First-principles data

Compound	Space group	Case	Method	Remark	Result
GaAl3N2P2	Cm	(010) surface, 8.6 Å film	PBEsol	-	calculated minimum direct band gap 1.063 eV
Cu₇Pd₂(112̄0) surface	No. 162	t_film = 6.8 Å	r2SCAN	-	calculated energy gap 0.0 eV
CuAgBa₂	No. 160	V_Cu⁰ defect, 28-atom supercell	HSE06	-	density of states within about 0.4 eV of the Fermi energy 0.673 states/eV per atom
TeAsI	P21/m	-	r²SCAN+D3(BJ)	-	formation energy from the elements -0.2 eV per atom
Pt₆Co₅Mo	No. 71	-	PBEsol	-	formation energy from the elements -0.1 eV per atom
Ge₂O₃	-	S_O defect in a sheet, 1 out of 18	HSE06	doubtful: it includes the strain energy of another functional's geometry	energy of substitution 3.0 eV
zinc cyanamide (ZnCN₂)	No. 166	-	PBEsol	doubtful	directional harmonic mean hole mass ⟨1/mh*⟩⁻¹ 0.867 m_e
AlRbSbH	No. 160	V_H⁰ defect, 32-atom supercell	r2SCAN	-	mean radial displacement of the defect's first coordination shell (positive outward) -0.028 Å; maximum host-atom displacement 0.028 Å
NiCoB(010) surface	No. 43	t_film = 4.6 Å	LDA	-	net magnetic moment μ 0.2 μ_B/atom
Hf₂S₂SeTe	No. 1	N_S defect (site 2 of 4), 1 out of 8	HSE06+D3(BJ)	-	energy of substitution 1.6 eV
CrCo2	Cmcm	(010) surface, 19.1 Å film	MACE-MPA-0 (machine-learned potential)	-	surface formation energy 2.7 J/m2
In₃AgPdIrY₃	No. 143	Irᵢ⁰ defect, 27-atom supercell	r2SCAN	-	density of states within about 0.4 eV of the Fermi energy 0.498 states/eV per atom
Ni₃Pd₄Co₅	No. 8	V_Co⁰ defect (next to 6 Co, 5 Ni and 1 Pd), 36-atom supercell	r2SCAN	-	density of states within about 0.4 eV of the Fermi energy 0.909 states/eV per atom; spin polarisation in the vicinity of the Fermi level -71.46 %; total magnetic moment per cell 37.69 μ_B; highest spin moment of any atom 2.156 μ_B
WTi₅Ge₂Si₂(010) surface	No. 65	t_film = 4.4 Å	HISS	-	density of states within about 0.2 eV of the Fermi energy 0.227 states/eV per atom
η-carbide-type Cu₃Ti₃O	-	-	PBEsol	-	formation energy from the elements -0.9 eV per atom
ZnAgAsO₄(100) surface	No. 82	t_film = 12.4 Å	PBEsol	-	surface formation energy 0.6 J/m2
Zn₄NiZr₅(110) surface	No. 123	t_film = 9.2 Å	r2SCAN	-	density of states within about 0.2 eV of the Fermi energy 0.951 states/eV per atom
La3Pt2Cu2Ge4	Immm	neutral La vacancy (14-fold site), 33-atom cell, from the pure elements	r2SCAN	-	E_form 4.2 eV
Ta2W2MoRu5	P2/m	Ni substituting for Ru (next to 2 Mo, 5 Ru, 2 Ta and 4 W), 1 in 15	PBEsol	-	density of states within about 0.4 eV of the Fermi energy 0.657 states/eV per atom
VZnLa₂O₆	No. 148	-	r2SCAN	-	highest spin moment of any atom 0.834 μ_B
Sn₂Al₃RhY₃(101̄0) surface	No. 189	t_film = 18.6 Å	vdW-DF3-opt2	-	work function φ 3.7 eV
rhombohedral bismuth ferrite	-	Ag_Fe defect, 1 out of 8	HSE06	-	a-axis lattice constant 5.605 Å; cell parameter along the c axis 14.06 Å; mean dopant-site bond length (CN = 6) 2.149 Å; atomic volume change ΔΩ/Ω0 1.533 %
Al₃AgTa₂	No. 194	-	EAM (force field)	doubtful: it relaxed to a cell whose proportions differ from the given one's by over 8%	incompressibility 125 GPa
Pb₂CaO₅	No. 2	-	PBEsol	-	V/N 15 A^3/atom